crystal, space group, case, method, combined contribution of all silicon atoms to the net spin magnetisation [electrons], combined contribution of all tellurium atoms to the net spin magnetisation [electrons]
diamond cubic Si, Fd-3m, "Te on Si's site next to a vacancy of Si, charge +1, spin 1/2, about Cs symmetry", r2SCAN on HSE06 geometries, 0.99, 0.01